| compound | symmetry | system | theory | remark | formation energy relative to that of off-center F on Al's site, at the 1a Al site [eV] |
|---|---|---|---|---|---|
| Al3Ni2 | P-3m1, No. 164 | F at a vacancy of Ni near Ni on Al's site, replacing one 1a Al atom | r2SCAN meta-GGA | not checked against measurements | -0.81 |